{"compound": "bixbyite indium(III) oxide", "space_group": "Ia-3", "system": "nickel dopant on an indium site, +1 charge state, on the S6 indium site", "method": "r²SCAN", "separation between the nickel atom and each of its 6 nearest oxygen atoms [Å]": 1.95, "Ni–O bond-stretching force constant (6 nearest O neighbours) [eV/Å²]": 4.3}
{"compound": "gas-phase ion-pair formation e⁻ + Ru(allyl)Cl(CO)3 → RuCl(CO)3⁻ + allyl⁺ + e⁻", "method": "ωB97M-V//ωB97X-D3(BJ)", "remark": "not checked against measurements", "thermochemical threshold at 0 K [eV]": 8.01}
{"compound": "SiCl(CH3)3 adsorbate on Mo(110)", "method": "rev-vdW-DF2", "change in zero-point energy upon adsorption [eV]": 0, "adsorbate net charge from Bader charge analysis [e]": -0.06, "ΔWF on adsorption, 1.12 nm² per adsorbate [eV]": -1.12, "highest-frequency harmonic mode of the adsorbate [cm^-1]": 3031}
{"compound": "one In atom on free-standing monolayer 1H-MoSe2 with a vacancy of one Mo and three of its Se neighbours (cut from the upper face)", "system": "at the transition state for passing through", "method": "r2SCAN+rVV10", "deformation energy, E_def, of the 2D sheet [eV]": 1.77}
{"compound": "amorphous ternary oxide containing indium and gallium in a mole ratio of 1 to 2", "system": "O atom (bonded to 1 In and 2 Ga; 2.75 Å from the defect) at an O vacancy holding one H (charge -1; as H on metal; the missing O was bonded to 4 Ga; nearest metals Ga at 1.7 Å, Ga at 2.0 Å, Ga at 2.2 Å, Ga at 2.2 Å and Ga at 3.3 Å)", "method": "r²SCAN", "remark": "such values missed their lab check; a learned potential made the glass; it may ionize in a larger cell; metals trap two of the electrons, and in HSE06 such forms are almost never as stable as charge +1", "C_Q (e²qQ/h) of ¹⁷O [MHz]": 4.97, "EFG asymmetry parameter η": 0.40}
{"compound": "Ru(0001)/a-Ti3SiN4/Ru(0001) sandwich with a roughly 10 Å melt-quenched Ti3SiN4 layer between hcp Ru electrodes", "system": "lowest-energy of 3 small samples, layers listed bottom to top, close-packed rows parallel", "method": "LAK + Landauer transport", "remark": "the same calculation in r2SCAN missed its lab check on sharp joins of pure metals; a learned potential made the glass", "specific resistance [fΩ m²]": 7.83, "mean electron reflectivity [%]": 93.0, "conductance per area from the Landauer formula [×10¹⁵ S/m²]": 0.1187}
{"compound": "Cd2Lu", "space_group": "P6/mmm", "method": "PBEsol + Boltzmann transport with electron-phonon scattering", "remark": "the same calculation in r2SCAN missed its lab check; the lattice has imaginary phonons at 295 K in one or more functionals; the phonons aren't converged", "a-axis phonon-limited resistivity at 295 K [μΩ cm]": 17.6, "electrical resistivity due to phonon scattering at 295 K, current along c [μΩ cm]": 13.2, "phonon-limited ρ (295 K, from direction-averaged σ) [μΩ cm]": 15.8, "electron mean free path at 295 K, ρλ/ρ_ph [nm]": 6.91}
{"compound": "the reaction SiF* → F* + Si* on Si-terminated C54-TiSi2(111) precovered with 8.8 Si per nm²", "system": "1.36 nm² cell", "method": "r2SCAN+rVV10//rev-vdW-DF2", "remark": "the same calculation in rev-vdW-DF2 missed its lab check on clean surfaces' barriers", "E_TS − E_IS, with the adsorbed reactant as initial state [eV]": 1.22, "E_TS − E(separately adsorbed products) [eV]": 1.05, "E_TS(covered) − E_TS(clean), both relative to the gas phase [eV]": 0.45}